At the DFT-LDA level, Ag2LiSbTe4 in I-42m (remark: doubtful: it includes the strain energy of another functional's geometry) shows an energy of formation of -0.10 eV/atom.

At the HSE06 hybrid DFT level, Cs3TaS4 in I-43m (on the lattice of Tl3TaS4) shows a theoretical smallest direct gap of 3.648 eV.

According to RPA@r²SCAN, LiZnNO4 in I-4 has an energy of formation of -0.95 eV/atom.

According to PET-OMat-S (machine-learned potential), Ba2IrNiO6 in Fm-3m (+1% biaxial strain in the (001) plane) (remark: without LO-TO splitting) has a top optical phonon of 690 cm-1.

According to HSE06 hybrid DFT, Al3Ga2Sb2As3 in Cm has a theoretical band gap of 1.50 eV.

At the rSCAN level, PdAuIn2 in P-3m1 shows a density of states within about 0.2 eV of the Fermi level of 0.412 states/eV per atom and a mean Fermi velocity of 9.463 10⁵ m/s.

According to HSE06 hybrid DFT, LaRu2Si2N in I4/mmm (-3% uniaxial strain along [110]) has a volume of 15.6 Å³/atom.

According to optB88-vdW, Na2CdSnCl6 in R3 has a theoretical smallest direct gap of 3.067 eV.